| compound | symmetry | system | theory | result |
|---|---|---|---|---|
| cadmium lead selenide (Cd3PbSe4) | Pmmm, no. 47 | - | AM05 | density of states within about 0.2 eV of the Fermi level 0.126 states/eV per atom |
| ReNi8 | I4/mmm | - | PBEsol | density of states within about 0.2 eV of the Fermi level 1.216 states/eV per atom; shear modulus (Hill average) 109.6 GPa; Young's modulus (Hill average) 287.2 GPa; elastic constant C11 430.6 GPa; elastic constant C12 117.3 GPa; elastic constant C13 207.6 GPa |
| Ru2CO | I4_1/amd, no. 141 | - | SG4 | density of states within about 0.2 eV of the Fermi level 0.937 states/eV per atom |
| MgMoAu2 intermetallic | P4/mmm, no. 123 | at the lattice parameters of MgMoIr2 | WC | density of states within about 0.2 eV of the Fermi level 0.422 states/eV per atom; mean Fermi velocity 5.760 10⁵ m/s |
| vanadium sulfide (V2S3) | R-3c, no. 167 | at 6 gigapascals | LDA | density of states within about 0.2 eV of the Fermi level 0.515 states/eV per atom |
| Zn5Ag intermetallic | P4/mmm, no. 123 | - | LDA (VWN) | density of states within about 0.2 eV of the Fermi level 0.318 states/eV per atom |
| SrZn2GeSi | I4mm, no. 107 | - | r2SCAN | density of states within about 0.2 eV of the Fermi level 0.167 states/eV per atom; Drude plasma energy (mean over directions) 3.848 eV; Drude plasma energy (in the basal plane) 4.195 eV; Drude plasma energy (along c) 3.040 eV; resistivity times mean free path, ρλ (mean over directions) 29.02 10⁻¹⁶ Ω m²; resistivity times mean free path, ρλ (in the basal plane) 25.34 10⁻¹⁶ Ω m² |
| calcium lutetium gallium silicide (CaLuGaSi) | Amm2, no. 38 | at the lattice parameters of CaLaGaSi | PBEsol | density of states within about 0.2 eV of the Fermi level 0.697 states/eV per atom; Drude plasma energy (mean over directions) 3.162 eV; resistivity times mean free path, ρλ (mean over directions) 17.92 10⁻¹⁶ Ω m² |
| lanthanum rhodium gallium germanide (LaRh2GaGe) | I4mm, no. 107 | - | WC | density of states within about 0.2 eV of the Fermi level 0.509 states/eV per atom |
| HfIr3 | Pm-3m | +1.5% shear strain between [001] and [110] | r2SCAN | density of states within about 0.2 eV of the Fermi level 0.664 states/eV per atom; mean Fermi velocity 5.063 10⁵ m/s; energy relative to the unstrained cell 2.415 meV/atom; shear stress 3.348 GPa |
| Pd5In intermetallic | R32, no. 155 | - | r2SCAN+SOC | density of states within about 0.2 eV of the Fermi level 0.725 states/eV per atom |
| NiCu3 intermetallic | Pm-3m, no. 221 | - | r2SCAN+rVV10 | density of states within about 0.2 eV of the Fermi level 0.533 states/eV per atom; mean Fermi velocity 4.829 10⁵ m/s |